Q: What does r2SCAN shifted to the HSE06 gap give for SrHfF6 in Fm-3m?
A: The refractive index n (λ → ∞) is 1.36, the electronic part of the relative permittivity (εel) is 1.84, the 589 nm refractive index is 1.36, the Abbe number is 88, the direct-transition absorption onset at α = 1 × 10⁴ cm⁻¹ is 9.68 eV and the theoretical absorption edge offset above Eg is 0.39 eV.

Task: estimate the r2SCAN+rVV10 result for Sn2BiTe in I41/amd.
Answer: absorption cross section per unit volume of a small sphere in water from 400 to 700 nm 7.0 μm²/μm³ and absorption cross section per unit volume of a small sphere in water from 700 to 1350 nm 2.4 μm²/μm³

Q: What does r2SCAN meta-GGA give for Y3Mg3AgZn2 intermetallic in P-62m?
A: The g(EF) is 0.78 per eV per atom.

Task: estimate the r2SCAN meta-GGA result for Ba3ScZr2O9 in P-3m1.
Answer: EFG tensor eigenvalue Vzz for Sc -0.05 ×10²¹ V/m², η of the EFG at Sc 0.00, Sc quadrupolar coupling constant CQ (absolute value) 0.270 MHz, highest zero-field quadrupole resonance frequency of the Sc nuclei 0.058 MHz, EFG tensor eigenvalue Vzz for Zr -0.04 ×10²¹ V/m² and η of the EFG at Zr 0.00